Simulation summary

- Pd3Au3Ag in P63/m: r2SCAN meta-GGA unit-cell parameter a 7.502 Å, c lattice constant 4.703 Å
- Ba2OHI in C2/m, (100)-oriented surface, 6.1 Å thick film: DFT (PBEsol) ionization potential (IP) 4.98 eV
- VTaO4 in C2/m: HSE06 hybrid DFT calculated widest DOS gap near the Fermi level E_F 2.934 eV, calculated highest occupied to lowest unoccupied eigenvalue gap 2.934 eV, max. atomic spin moment m_s 1.600 μB
- Ta3WO6 in R3, zirconium substitutional on tantalum (site 3 of 3), 1 in every 12 substituted: DFT-LDA (remark: doubtful: it includes the strain energy of another functional's geometry) substitution energy -1.43 eV
- LaTl5Te4 in C2/m: DFT (PBEsol) incompressibility 25 GPa
- stannite Zn2CuGaS4: HSE12s average electron effective mass 0.20 m₀
- RbScTl2Cl6 in R3, cobalt substitutional on thallium (site 1 of 2), 1 in every 6 substituted: BLYP (remark: doubtful: it includes the strain energy of another functional's geometry) substitution energy 3.33 eV
- Cs3H2F in I4/mmm, (100)-oriented surface, 8.7 Å thick film: r2SCAN meta-GGA ionization potential (IP) 2.97 eV
- ZrTa2WC4 in R3m, (11-20)-oriented surface, 7.9 Å thick film: r2SCAN+D3(BJ)-ATM surface energy γ 3.45 J/m²
- NbMo2ReS8 in Pmm2: GFN1-xTB (tight binding) (remark: doubtful: it relaxed to a cell whose proportions differ from the given one's by over 8%) D(E) averaged from about 0.4 eV below to about 0.4 eV above E_F 0.533 states/eV per atom
- ordered Mo0.5W1.5OsTe4 in P1: PBEsol+U average electron effective mass 0.75 m₀
- LiCrSe2 in R-3m, (11-20)-oriented surface, 3.7 Å thick film: r2SCAN+rVV10 max. atomic spin moment m_s 3.078 μB
- Ta2NbVN4 in Pmm2, neutral Nb-on-V antisite, 32-atom cell, from the pure elements: r2SCAN meta-GGA defect formation enthalpy ΔH_f -0.17 eV
- MnV3Cr3Ru in Pmmm: PBEsol+DMFT largest lasting magnetic moment of any d shell in the paramagnetic regime 0.303 μB, maximum instantaneous local moment of a d shell 2.014 μB, quasiparticle mass enhancement 1/Z 1.285
- Cr5B2Ge in I4/mcm, neutral vacant chromium site (3-fold site), 32-atom supercell, elemental reference states: DFT (PBEsol) defect formation enthalpy ΔH_f 1.53 eV
- Ga3Bi2SbSe6Te3 in P31m: rev-vdW-DF2 calculated E_gap 0.00 eV